Relaxed structures from a DFT study of interstitial Li at the Si core of the basal 30° Shockley partial in SiC (P63mc)

They can include metastable forms and reference structures, such as a clean host or a free molecule. Learned potentials proposed many of the starting structures, and made any amorphous part.

The defect in the dipole's cell (C448LiSi448, charge +3), relaxed in r2SCAN:
897
Lattice="19.1785 -20.1684 -0.681 18.2296 20.1684 0.7312 0 0 12.3107" pbc="T T T"
C 20.706 -0.31 0.029
Si 11.869 0.268 0.05
Si 17.146 0.316 0.041
Si 20.807 -2.199 0.144
C 15.399 -0.327 0.094
C 17.27 -17.953 0.178
Si 20.838 -17.33 0.189
C 20.887 -15.44 0.244
C 20.894 -5.352 0.25
Si 19.098 -4.727 0.235
C 19.05 -2.832 0.166
C 24.429 -2.803 0.2
Si 15.491 -2.215 0.198
Si 26.194 -2.144 0.211
C 15.552 -15.429 0.276
Si 19.116 -14.805 0.254
C 19.14 -12.91 0.288
C 24.501 -12.926 0.313
Si 15.588 -12.279 0.321
Si 20.926 -12.289 0.29
C 15.592 -10.398 0.324
C 20.931 -10.396 0.303
Si 17.369 -9.767 0.302
Si 22.711 -9.767 0.325
C 17.362 -7.875 0.287
C 22.704 -7.861 0.322
Si 15.581 -7.255 0.301
Si 20.913 -7.246 0.288
C 15.562 -5.371 0.275
C 26.256 -5.322 0.331
Si 13.78 -4.751 0.314
Si 24.449 -4.705 0.279
C 13.743 -2.859 0.279
Si 10.25 -2.314 0.338
C 13.805 -12.896 0.361
C 10.258 -10.385 0.428
C 26.287 -10.403 0.385
Si 12.037 -9.765 0.376
Si 28.071 -9.777 0.449
C 12.033 -7.887 0.357
Si 10.253 -7.279 0.418
Si 26.275 -7.244 0.385
C 10.249 -5.409 0.423
C 28.065 -7.854 0.474
Si 8.479 -4.78 0.496
Si 29.901 -4.699 0.529
C 8.487 -2.903 0.535
C 31.672 -5.344 0.588
C 29.952 -2.788 0.559
Si 4.999 -2.218 0.648
Si 8.667 0.25 0.592
C 3.219 -2.841 0.661
Si 31.773 -2.184 0.661
C 5.072 -0.324 0.746
C 31.879 -0.287 0.808
Si 3.326 0.315 0.772
Si 35.426 0.328 0.819
Si 30.162 0.382 0.867
C 3.424 2.205 0.869
Si 7.051 2.788 0.936
Si 33.75 2.857 0.946
C 8.848 2.117 0.989
C 30.206 2.263 1.006
C 7.09 4.687 0.995
Si 5.304 5.337 0.962
Si 7.112 7.855 1.04
Si 28.488 2.995 1.138
Si 10.699 5.295 1.122
Si 32.025 5.39 1.061
C 10.691 7.213 1.123
C 28.49 4.838 1.162
Si 26.709 5.438 1.246
C 26.708 7.305 1.236
Si 12.474 7.851 1.206
Si 28.487 7.918 1.173
C 12.465 9.756 1.214
Si 24.926 10.408 1.23
C 24.929 12.285 1.224
Si 12.476 12.919 1.242
C 25 2.26 1.333
C 12.499 4.686 1.26
C 23.183 4.759 1.332
Si 16.076 5.352 1.331
C 16.054 7.249 1.285
C 21.385 7.269 1.314
Si 17.828 7.88 1.307
Si 23.151 7.907 1.289
C 17.819 9.769 1.293
C 23.15 9.782 1.269
Si 14.251 10.389 1.26
Si 19.597 10.404 1.293
C 14.253 12.295 1.278
C 19.604 12.296 1.299
Si 17.831 12.917 1.305
Si 23.159 12.915 1.27
C 17.854 14.808 1.333
C 23.174 14.796 1.3
Si 16.089 15.44 1.328
Si 21.412 15.435 1.334
C 14.343 2.193 1.428
C 19.71 2.219 1.442
Si 12.524 2.787 1.357
Si 17.915 2.842 1.436
Si 23.216 2.878 1.387
C 17.867 4.729 1.365
Si 21.399 5.382 1.351
C 16.129 17.338 1.385
Si 17.927 17.967 1.407
Si 25.061 0.373 1.466
C 17.999 19.862 1.483
C 18.065 -0.318 1.588
C 23.348 -0.294 1.555
Si 14.453 0.302 1.606
Si 19.805 0.326 1.553
C 19.93 -17.956 1.712
Si 18.172 -17.323 1.729
C 16.395 -2.842 1.738
C 21.726 -2.821 1.705
Si 18.147 -2.207 1.695
Si 23.483 -2.182 1.698
C 12.665 -0.348 1.698
C 18.215 -15.436 1.786
Si 16.452 -14.797 1.816
Si 21.794 -14.814 1.793
C 21.818 -12.914 1.826
Si 18.253 -12.285 1.832
Si 23.606 -12.297 1.85
C 18.259 -10.398 1.84
Si 20.037 -9.767 1.839
C 14.694 -7.876 1.848
C 20.03 -7.869 1.829
Si 18.245 -7.25 1.82
C 18.225 -5.361 1.786
C 23.58 -5.334 1.827
Si 16.438 -4.735 1.797
Si 21.772 -4.719 1.783
Si 27.147 -4.727 1.835
C 27.211 -2.723 1.833
Si 12.828 -2.23 1.81
C 16.47 -12.908 1.851
Si 12.927 -12.263 1.912
C 12.928 -10.392 1.906
C 23.608 -10.396 1.87
Si 14.703 -9.764 1.867
Si 25.391 -9.77 1.915
C 25.386 -7.849 1.922
Si 12.913 -7.259 1.885
Si 23.591 -7.238 1.865
C 12.894 -5.375 1.869
Si 11.113 -4.753 1.945
Si 9.364 -9.766 1.976
C 9.363 -7.895 1.963
Si 7.589 -7.27 2.023
Si 28.967 -7.24 2.03
C 7.598 -5.397 2.045
C 28.971 -5.307 2.048
C 11.068 -2.828 1.952
Si 5.839 -4.745 2.104
Si 32.601 -4.724 2.14
Si 7.666 -2.255 2.116
Si 29.108 -2.095 2.059
C 5.875 -2.853 2.161
C 32.63 -2.822 2.207
Si 2.35 -2.205 2.21
C 7.826 -0.364 2.195
Si 34.442 -2.198 2.252
C 2.417 -0.311 2.288
C 34.524 -0.303 2.347
Si 0.668 0.323 2.307
Si 6.026 0.289 2.275
C 29.292 -0.262 2.41
Si 32.783 0.34 2.373
Si 27.645 0.569 2.355
C 6.125 2.177 2.443
Si 4.345 2.821 2.426
C 32.85 2.225 2.479
Si 31.113 2.884 2.545
C 4.394 4.715 2.485
Si 9.781 2.727 2.62
C 9.792 4.647 2.625
C 31.128 4.76 2.606
Si 8.002 5.307 2.558
C 8.009 7.222 2.584
C 27.626 2.38 2.706
Si 29.377 5.436 2.689
C 29.377 7.302 2.705
Si 9.794 7.844 2.652
C 9.788 9.756 2.678
Si 11.571 10.386 2.743
Si 25.853 2.941 2.832
C 25.829 4.8 2.805
Si 13.396 5.33 2.801
C 13.377 7.233 2.76
C 24.044 7.288 2.826
Si 15.156 7.866 2.811
Si 25.816 7.915 2.781
C 15.146 9.761 2.805
C 20.487 9.775 2.832
C 25.816 9.782 2.761
Si 16.928 10.396 2.829
Si 22.262 10.409 2.812
C 11.57 12.304 2.768
C 16.934 12.294 2.84
C 22.268 12.295 2.812
Si 15.159 12.913 2.825
Si 20.497 12.919 2.838
C 11.608 2.139 2.899
C 22.363 2.234 2.948
C 15.193 4.717 2.871
C 20.53 4.74 2.902
Si 18.743 5.366 2.896
Si 24.05 5.41 2.852
C 18.722 7.259 2.853
Si 20.492 7.891 2.85
C 15.184 14.81 2.853
C 20.517 14.805 2.867
Si 18.753 15.439 2.882
C 18.793 17.334 2.937
C 26.074 -0.229 3.04
C 17.041 2.209 2.984
Si 15.238 2.827 2.956
Si 20.572 2.855 2.966
C 15.408 -0.331 3.139
C 20.714 -0.308 3.117
Si 17.15 0.315 3.099
Si 22.45 0.346 3.072
C 19.054 -2.83 3.248
Si 20.811 -2.197 3.226
C 17.271 -17.954 3.258
Si 20.839 -17.33 3.264
C 20.888 -15.44 3.321
Si 19.117 -14.805 3.331
C 15.563 -5.372 3.35
C 20.896 -5.35 3.329
Si 19.099 -4.726 3.314
C 13.744 -2.863 3.336
C 24.436 -2.784 3.271
Si 15.491 -2.218 3.264
Si 26.182 -2.097 3.282
Si 11.793 0.258 3.298
C 15.553 -15.43 3.355
C 13.806 -12.898 3.439
C 19.141 -12.91 3.365
C 24.499 -12.922 3.39
Si 15.588 -12.28 3.398
Si 20.926 -12.289 3.367
C 15.592 -10.399 3.399
C 20.931 -10.396 3.381
Si 17.369 -9.767 3.379
Si 22.711 -9.767 3.403
C 12.033 -7.888 3.435
C 17.362 -7.875 3.363
C 22.705 -7.86 3.4
Si 15.581 -7.256 3.378
Si 20.914 -7.245 3.367
C 26.288 -5.294 3.439
Si 13.782 -4.753 3.387
Si 24.468 -4.694 3.362
C 10.257 -10.386 3.507
C 26.288 -10.404 3.462
Si 12.037 -9.766 3.452
Si 28.071 -9.78 3.527
Si 10.253 -7.28 3.487
Si 26.284 -7.232 3.47
C 10.248 -5.412 3.493
Li 28.096 -3.547 3.452
C 28.067 -7.857 3.551
Si 8.476 -4.785 3.585
Si 29.973 -4.763 3.621
C 8.475 -2.913 3.646
Si 10.229 -2.312 3.599
C 31.71 -5.366 3.668
C 3.219 -2.841 3.733
C 29.932 -2.809 3.659
Si 5.001 -2.218 3.717
Si 31.768 -2.188 3.754
C 5.081 -0.324 3.789
Si 3.33 0.315 3.829
Si 8.594 0.265 3.841
C 31.879 -0.294 3.903
Si 35.428 0.327 3.903
Si 30.163 0.378 3.94
C 3.427 2.204 3.943
Si 7.037 2.803 4.021
Si 33.751 2.856 4.025
Si 5.301 5.342 4.04
C 8.813 2.141 4.085
C 30.222 2.251 4.091
C 7.082 4.697 4.074
Si 32.026 5.389 4.139
Si 7.111 7.854 4.118
C 10.219 -0.503 4.161
Si 28.509 2.959 4.205
C 28.489 4.81 4.247
Si 10.701 5.295 4.196
C 10.692 7.213 4.2
C 12.505 4.691 4.331
Si 26.712 5.43 4.323
C 26.71 7.299 4.314
Si 12.474 7.85 4.283
Si 28.487 7.917 4.253
C 12.466 9.756 4.292
C 23.15 9.781 4.346
Si 14.254 10.384 4.338
Si 24.926 10.408 4.307
C 24.929 12.286 4.301
Si 12.487 12.899 4.321
Si 23.159 12.915 4.346
C 25.006 2.276 4.407
Si 12.537 2.798 4.428
C 17.866 4.728 4.443
C 23.185 4.76 4.409
Si 16.075 5.351 4.409
Si 21.4 5.383 4.428
C 16.053 7.248 4.363
C 21.385 7.27 4.392
Si 17.828 7.879 4.385
Si 23.152 7.906 4.366
C 17.819 9.768 4.371
Si 19.597 10.403 4.371
C 14.261 12.288 4.356
C 19.604 12.296 4.377
Si 17.831 12.917 4.384
C 17.854 14.808 4.413
C 23.174 14.796 4.373
Si 16.089 15.439 4.409
Si 21.412 15.435 4.409
Si 25.11 0.409 4.529
C 14.359 2.194 4.5
C 19.708 2.219 4.519
Si 17.913 2.84 4.514
Si 23.215 2.883 4.462
C 16.13 17.337 4.466
Si 17.928 17.967 4.487
C 23.396 -0.288 4.634
Si 19.799 0.326 4.632
C 18 19.862 4.566
C 18.049 -0.316 4.668
Si 14.537 0.301 4.668
C 19.934 -17.957 4.79
Si 18.174 -17.324 4.807
C 16.386 -2.838 4.816
C 21.74 -2.815 4.784
Si 18.142 -2.205 4.773
Si 23.503 -2.179 4.784
C 12.849 -0.363 4.755
C 18.216 -15.436 4.864
Si 16.452 -14.797 4.894
Si 21.791 -14.81 4.871
C 16.471 -12.907 4.929
C 21.817 -12.912 4.904
Si 18.254 -12.285 4.909
Si 23.606 -12.297 4.928
C 18.259 -10.398 4.917
C 23.609 -10.396 4.948
Si 14.707 -9.771 4.944
Si 20.037 -9.767 4.917
C 14.705 -7.89 4.926
C 20.029 -7.869 4.906
Si 18.243 -7.249 4.897
Si 23.593 -7.237 4.942
C 12.928 -5.415 4.946
C 18.222 -5.36 4.863
C 23.584 -5.331 4.902
Si 16.433 -4.733 4.875
Si 21.777 -4.716 4.86
C 27.19 -2.74 4.934
Si 12.873 -2.257 4.884
Si 12.926 -12.266 4.99
C 12.927 -10.393 4.984
Si 25.391 -9.771 4.992
C 9.365 -7.887 5.041
C 25.387 -7.849 5
Si 12.929 -7.28 4.962
Si 11.153 -4.833 5.019
C 11.168 -3.004 5.022
Si 9.365 -9.762 5.054
Si 7.588 -7.271 5.102
Si 28.967 -7.247 5.108
C 7.59 -5.401 5.125
C 28.97 -5.317 5.118
Si 27.141 -4.738 5.063
Si 5.829 -4.751 5.182
Si 32.601 -4.727 5.238
C 5.843 -2.866 5.241
Si 7.603 -2.248 5.198
Si 29.049 -2.153 5.226
C 32.63 -2.826 5.289
Si 2.357 -2.205 5.288
Si 34.442 -2.199 5.331
C 7.615 -0.355 5.295
C 2.436 -0.31 5.364
C 29.183 -0.263 5.427
C 34.522 -0.304 5.43
Si 0.678 0.321 5.386
Si 5.929 0.305 5.366
Si 32.783 0.34 5.452
C 6.101 2.191 5.523
Si 4.335 2.833 5.506
C 32.853 2.224 5.561
Si 31.119 2.884 5.623
C 4.388 4.723 5.562
Si 8.004 5.308 5.635
Si 27.619 0.551 5.75
Si 9.8 2.74 5.687
C 9.798 4.655 5.702
C 31.129 4.758 5.685
C 8.009 7.223 5.662
Si 9.794 7.843 5.73
C 27.603 2.342 5.775
Si 29.376 5.427 5.766
C 13.375 7.231 5.839
C 29.376 7.295 5.782
C 9.788 9.755 5.756
C 25.817 9.783 5.839
Si 11.572 10.384 5.822
C 11.571 12.301 5.846
C 10.245 -0.512 5.901
Si 25.828 2.946 5.919
C 25.828 4.798 5.886
Si 13.393 5.326 5.882
Si 24.047 5.411 5.931
C 18.723 7.259 5.931
C 24.045 7.287 5.904
Si 15.155 7.865 5.89
Si 20.492 7.892 5.928
Si 25.817 7.915 5.858
C 15.145 9.76 5.885
C 20.487 9.775 5.909
Si 16.928 10.395 5.907
Si 22.262 10.41 5.889
C 16.934 12.293 5.918
C 22.269 12.296 5.889
Si 15.159 12.912 5.906
Si 20.497 12.92 5.916
C 15.185 14.809 5.935
C 20.519 14.806 5.945
C 11.639 2.157 5.958
C 22.366 2.235 6.023
Si 15.234 2.826 6.036
Si 20.572 2.855 6.042
C 15.191 4.716 5.952
C 20.531 4.74 5.979
Si 18.743 5.366 5.973
Si 18.754 15.439 5.961
C 18.797 17.334 6.016
Si 22.462 0.348 6.146
C 17.038 2.21 6.065
C 15.398 -0.326 6.249
C 20.723 -0.307 6.186
C 26.068 -0.26 6.169
Si 11.869 0.268 6.205
Si 17.145 0.316 6.196
C 17.271 -17.953 6.337
Si 20.838 -17.329 6.344
C 19.056 -2.829 6.322
Si 20.815 -2.196 6.302
C 15.554 -15.43 6.433
C 20.887 -15.439 6.399
Si 19.117 -14.804 6.409
C 19.141 -12.91 6.443
Si 20.926 -12.289 6.445
C 17.361 -7.875 6.442
Si 20.914 -7.244 6.443
C 15.562 -5.372 6.43
C 20.897 -5.349 6.404
Si 19.1 -4.726 6.39
C 13.743 -2.859 6.434
C 24.448 -2.792 6.358
Si 15.49 -2.215 6.354
Si 26.225 -2.162 6.403
C 13.807 -12.898 6.517
C 24.501 -12.926 6.468
Si 15.588 -12.28 6.477
C 15.592 -10.399 6.48
C 20.931 -10.396 6.458
C 26.287 -10.404 6.541
Si 12.037 -9.767 6.531
Si 17.369 -9.767 6.457
Si 22.711 -9.766 6.48
C 12.033 -7.888 6.513
C 22.705 -7.86 6.476
Si 15.581 -7.256 6.456
Si 13.78 -4.751 6.469
Si 24.454 -4.702 6.45
Si 10.25 -2.314 6.494
C 10.257 -10.387 6.583
Si 28.071 -9.78 6.607
C 28.065 -7.857 6.631
Si 10.253 -7.279 6.574
Si 26.276 -7.248 6.56
C 10.249 -5.409 6.578
C 26.256 -5.328 6.556
C 31.67 -5.346 6.744
Si 8.479 -4.78 6.651
Si 29.897 -4.707 6.696
C 8.486 -2.903 6.691
C 29.935 -2.792 6.748
Si 8.667 0.25 6.747
C 3.219 -2.841 6.816
Si 5 -2.218 6.803
Si 31.759 -2.192 6.833
C 5.073 -0.324 6.901
Si 3.327 0.315 6.928
C 31.847 -0.292 6.967
Si 35.426 0.327 6.981
Si 30.136 0.388 7.026
C 3.425 2.205 7.024
C 8.848 2.117 7.145
Si 7.051 2.788 7.092
Si 33.751 2.856 7.105
C 7.09 4.687 7.15
Si 5.304 5.337 7.117
C 30.21 2.253 7.166
Si 32.026 5.388 7.218
Si 7.112 7.854 7.195
Si 28.502 2.954 7.302
C 28.479 4.8 7.321
Si 10.699 5.295 7.278
C 10.691 7.213 7.279
Si 28.486 7.915 7.329
C 12.499 4.686 7.415
Si 26.705 5.43 7.405
C 16.054 7.249 7.441
C 26.709 7.298 7.392
Si 12.474 7.85 7.362
Si 23.152 7.906 7.444
C 12.465 9.756 7.371
C 17.819 9.769 7.449
C 23.15 9.781 7.423
Si 14.251 10.388 7.416
Si 19.597 10.404 7.449
Si 24.925 10.407 7.385
C 14.253 12.294 7.434
C 24.929 12.285 7.379
Si 12.476 12.917 7.401
Si 23.159 12.914 7.425
C 24.999 2.271 7.491
Si 12.524 2.788 7.512
Si 23.208 2.883 7.544
C 17.867 4.73 7.519
C 23.183 4.76 7.487
Si 16.076 5.353 7.487
Si 21.398 5.383 7.506
C 21.385 7.27 7.469
Si 17.828 7.88 7.462
C 19.604 12.296 7.454
Si 17.831 12.917 7.462
C 17.854 14.808 7.491
C 23.174 14.795 7.455
Si 16.089 15.439 7.489
Si 21.412 15.435 7.49
C 16.13 17.337 7.544
Si 25.089 0.401 7.646
C 14.343 2.193 7.583
C 19.709 2.22 7.594
Si 17.915 2.842 7.59
Si 17.927 17.967 7.564
C 18 19.862 7.642
C 18.064 -0.318 7.739
C 23.381 -0.291 7.713
Si 19.805 0.327 7.704
Si 18.148 -2.206 7.849
Si 14.452 0.302 7.761
C 19.931 -17.956 7.868
Si 18.173 -17.322 7.885
C 18.216 -15.435 7.942
Si 21.794 -14.814 7.948
C 18.225 -5.361 7.94
Si 21.772 -4.718 7.94
C 16.395 -2.842 7.892
C 21.737 -2.817 7.861
Si 23.501 -2.183 7.864
C 12.665 -0.348 7.853
Si 16.453 -14.796 7.972
C 16.471 -12.908 8.006
C 21.818 -12.915 7.981
Si 18.254 -12.285 7.987
Si 23.605 -12.298 8.005
C 18.259 -10.398 7.994
C 23.607 -10.398 8.025
Si 14.703 -9.765 8.022
Si 20.037 -9.767 7.994
C 14.694 -7.877 8.003
C 20.029 -7.869 7.982
Si 12.912 -7.26 8.04
Si 18.244 -7.25 7.974
Si 23.59 -7.239 8.021
C 12.894 -5.375 8.024
C 23.575 -5.335 7.985
Si 16.438 -4.735 7.951
C 27.191 -2.742 7.997
Si 12.828 -2.23 7.965
Si 12.925 -12.266 8.066
C 12.926 -10.394 8.061
Si 9.364 -9.766 8.131
Si 25.389 -9.774 8.073
C 9.362 -7.894 8.118
C 25.381 -7.858 8.084
Si 11.113 -4.753 8.1
Si 27.184 -4.681 8.083
C 11.068 -2.828 8.107
Si 7.589 -7.269 8.178
Si 28.967 -7.236 8.188
C 7.598 -5.396 8.201
C 28.971 -5.318 8.201
Si 5.839 -4.745 8.259
Si 32.586 -4.723 8.307
C 5.876 -2.853 8.317
Si 7.666 -2.255 8.272
Si 29.018 -2.18 8.275
C 32.628 -2.82 8.366
Si 2.351 -2.205 8.366
Si 34.437 -2.199 8.408
C 7.826 -0.364 8.35
C 2.418 -0.311 8.443
Si 6.026 0.289 8.43
C 29.15 -0.268 8.502
C 34.509 -0.302 8.503
Si 0.67 0.323 8.463
Si 32.763 0.342 8.531
C 6.125 2.177 8.598
C 32.845 2.225 8.636
Si 4.346 2.821 8.581
C 4.394 4.715 8.64
Si 31.11 2.884 8.71
Si 8.002 5.307 8.713
C 8.009 7.222 8.739
Si 9.781 2.727 8.775
C 9.792 4.647 8.781
C 31.125 4.758 8.761
Si 29.373 5.425 8.846
Si 9.794 7.844 8.808
C 9.788 9.756 8.835
Si 27.603 0.549 8.913
C 27.593 2.341 8.865
C 13.377 7.234 8.916
C 29.374 7.294 8.856
Si 25.815 7.915 8.937
C 25.815 9.782 8.916
Si 11.571 10.387 8.9
C 11.569 12.303 8.924
Si 25.819 2.943 9.009
C 15.193 4.717 9.026
C 25.825 4.797 8.966
Si 13.396 5.33 8.957
Si 24.045 5.411 9.011
C 18.722 7.259 9.009
C 24.043 7.288 8.982
Si 15.155 7.867 8.967
Si 20.492 7.892 9.006
C 15.144 9.763 8.962
C 20.486 9.775 8.987
Si 16.927 10.397 8.984
Si 22.261 10.409 8.967
C 16.931 12.295 8.996
C 22.268 12.295 8.967
Si 15.155 12.915 8.983
Si 20.497 12.919 8.994
C 15.177 14.812 9.01
C 20.517 14.805 9.023
Si 18.753 15.439 9.039
C 11.609 2.139 9.054
C 17.041 2.209 9.138
C 22.358 2.235 9.101
Si 15.238 2.827 9.111
Si 20.569 2.856 9.12
C 20.528 4.741 9.057
Si 18.742 5.367 9.051
C 18.794 17.333 9.093
C 26.04 -0.264 9.24
Si 22.442 0.344 9.225
C 15.407 -0.331 9.293
C 20.707 -0.309 9.261
Si 17.149 0.315 9.252
C 17.269 -17.952 9.412
Si 20.84 -17.33 9.42
C 19.052 -2.83 9.401
C 24.442 -2.793 9.437
Si 15.49 -2.218 9.418
Si 20.81 -2.197 9.379
C 15.553 -15.428 9.509
C 20.888 -15.44 9.477
Si 19.117 -14.805 9.486
C 19.14 -12.91 9.52
C 24.499 -12.923 9.546
Si 20.926 -12.289 9.522
C 20.93 -10.397 9.536
Si 17.369 -9.767 9.534
C 17.362 -7.875 9.518
Si 15.581 -7.256 9.533
Si 20.912 -7.246 9.521
C 15.563 -5.372 9.504
C 20.891 -5.352 9.482
Si 13.781 -4.753 9.542
Si 19.097 -4.727 9.469
Si 24.466 -4.702 9.521
C 13.744 -2.863 9.491
Si 26.22 -2.161 9.476
Si 11.793 0.258 9.454
C 13.806 -12.896 9.593
Si 15.588 -12.279 9.553
C 15.592 -10.399 9.554
C 26.288 -10.407 9.618
Si 12.037 -9.766 9.607
Si 22.71 -9.769 9.558
C 12.033 -7.888 9.59
C 22.701 -7.863 9.554
Si 10.253 -7.28 9.642
Si 26.281 -7.23 9.628
C 10.248 -5.412 9.648
C 26.274 -5.309 9.599
C 10.257 -10.385 9.66
Si 28.07 -9.777 9.683
C 28.065 -7.856 9.708
Si 8.476 -4.785 9.74
C 31.668 -5.342 9.822
Si 29.894 -4.701 9.77
C 8.475 -2.913 9.801
C 29.922 -2.784 9.817
Si 10.229 -2.312 9.754
C 3.22 -2.841 9.888
Si 5.001 -2.218 9.872
Si 31.747 -2.187 9.905
C 5.082 -0.324 9.945
C 31.83 -0.287 10.046
Si 3.331 0.315 9.984
Si 8.595 0.265 9.996
Si 35.425 0.328 10.054
Si 30.105 0.39 10.139
C 3.428 2.204 10.099
C 8.813 2.141 10.241
C 30.198 2.26 10.246
Si 7.037 2.803 10.177
Si 33.75 2.858 10.18
C 7.083 4.697 10.229
Si 5.301 5.342 10.196
C 10.22 -0.503 10.317
Si 32.026 5.39 10.294
Si 7.112 7.853 10.273
Si 28.481 2.96 10.402
C 28.48 4.81 10.397
Si 10.701 5.295 10.352
C 10.692 7.213 10.355
Si 12.474 7.851 10.439
Si 28.486 7.918 10.405
C 12.465 9.756 10.448
C 12.505 4.691 10.487
Si 26.705 5.434 10.484
C 16.053 7.249 10.518
C 21.384 7.27 10.547
C 26.708 7.302 10.469
Si 17.827 7.88 10.54
Si 23.15 7.907 10.522
C 17.818 9.769 10.526
C 23.15 9.782 10.501
Si 14.25 10.39 10.494
Si 19.597 10.404 10.527
Si 24.926 10.409 10.462
C 14.251 12.296 10.511
C 19.603 12.296 10.532
C 24.93 12.286 10.456
Si 12.474 12.921 10.477
Si 17.83 12.917 10.539
Si 23.159 12.915 10.501
C 23.175 14.796 10.528
C 24.988 2.263 10.569
Si 12.537 2.798 10.584
Si 23.207 2.88 10.621
C 17.866 4.729 10.598
C 23.18 4.76 10.565
Si 16.075 5.351 10.565
Si 21.398 5.383 10.583
C 17.852 14.808 10.568
Si 16.086 15.44 10.564
Si 21.412 15.435 10.565
C 16.132 17.337 10.618
Si 17.928 17.967 10.64
Si 25.064 0.38 10.722
C 14.36 2.194 10.655
C 19.706 2.219 10.674
Si 17.912 2.84 10.669
C 17.998 19.863 10.718
C 18.045 -0.317 10.82
C 23.348 -0.291 10.774
Si 14.538 0.301 10.824
Si 19.794 0.325 10.783
C 19.933 -17.957 10.945
C 21.73 -2.821 10.937
Si 18.139 -2.206 10.926
Si 23.489 -2.18 10.935
C 12.85 -0.363 10.91
Si 18.174 -17.323 10.961
C 18.216 -15.436 11.019
Si 16.452 -14.796 11.049
Si 21.791 -14.81 11.027
C 18.221 -5.361 11.018
Si 16.433 -4.734 11.03
Si 21.771 -4.72 11.014
C 16.384 -2.839 10.971
Si 12.874 -2.257 11.039
C 16.47 -12.907 11.084
C 21.816 -12.912 11.06
Si 12.926 -12.262 11.143
Si 18.253 -12.285 11.065
Si 23.605 -12.298 11.083
C 12.928 -10.391 11.139
C 18.258 -10.398 11.072
C 23.607 -10.398 11.103
Si 14.708 -9.77 11.099
Si 20.037 -9.767 11.072
Si 25.39 -9.773 11.146
C 14.706 -7.889 11.081
C 20.028 -7.869 11.061
Si 12.93 -7.28 11.117
Si 18.243 -7.25 11.052
Si 23.589 -7.241 11.096
C 12.928 -5.414 11.102
C 23.573 -5.339 11.054
Si 27.186 -4.674 11.132
C 27.192 -2.738 11.072
Si 9.366 -9.762 11.209
C 9.365 -7.886 11.196
C 25.381 -7.857 11.152
Si 11.154 -4.833 11.175
C 11.168 -3.004 11.177
Si 7.588 -7.271 11.257
Si 28.967 -7.234 11.262
C 7.59 -5.401 11.281
C 28.971 -5.315 11.279
Si 5.829 -4.751 11.338
Si 29.018 -2.149 11.348
Si 32.588 -4.722 11.379
C 5.843 -2.866 11.396
C 32.636 -2.82 11.433
Si 2.357 -2.205 11.443
Si 7.603 -2.247 11.354
Si 34.441 -2.197 11.48
C 7.615 -0.355 11.45
C 2.436 -0.31 11.519
Si 0.678 0.322 11.538
Si 5.929 0.305 11.521
C 34.517 -0.301 11.573
C 29.142 -0.249 11.626
Si 32.775 0.345 11.6
C 6.101 2.191 11.678
C 32.846 2.229 11.71
Si 4.335 2.833 11.661
C 4.388 4.723 11.718
Si 9.8 2.74 11.843
Si 31.109 2.889 11.783
C 31.127 4.764 11.837
Si 8.004 5.308 11.791
C 8.009 7.222 11.818
C 27.586 2.381 11.936
C 9.798 4.654 11.858
Si 29.376 5.438 11.918
C 29.376 7.303 11.931
Si 9.794 7.844 11.885
C 9.788 9.756 11.912
C 25.82 4.806 12.042
Si 13.394 5.327 12.038
C 13.375 7.232 11.995
Si 15.154 7.866 12.045
Si 25.815 7.918 12.014
C 15.144 9.762 12.039
C 25.816 9.785 11.993
Si 11.571 10.388 11.977
Si 22.262 10.41 12.045
C 11.569 12.304 12.001
C 22.269 12.296 12.044
C 10.245 -0.512 12.056
C 11.639 2.157 12.114
Si 25.828 2.949 12.072
C 15.191 4.716 12.107
C 20.529 4.74 12.135
Si 18.743 5.367 12.129
Si 24.045 5.414 12.087
C 18.722 7.259 12.086
C 24.042 7.291 12.059
Si 20.492 7.892 12.083
C 20.487 9.775 12.065
Si 16.927 10.396 12.062
C 16.931 12.295 12.073
Si 15.156 12.915 12.059
Si 20.497 12.92 12.071
C 15.178 14.811 12.087
C 20.519 14.806 12.1
Si 18.754 15.44 12.115
C 25.945 -0.284 12.245
C 17.039 2.209 12.221
C 22.359 2.234 12.181
Si 15.235 2.826 12.192
Si 20.571 2.855 12.198
C 18.797 17.335 12.17
Si 22.441 0.343 12.297
Si 27.579 0.567 12.29
